DFT results

- Ga<sub>8</sub>P<sub>5</sub>N<sub>3</sub> in I4/mmm, #139: DFT-PBE (remark: doubtful: the cell and its end members may not have kept one structure) energy of mixing from GaN and GaP in the Fm-3m structure 273.6 meV/atom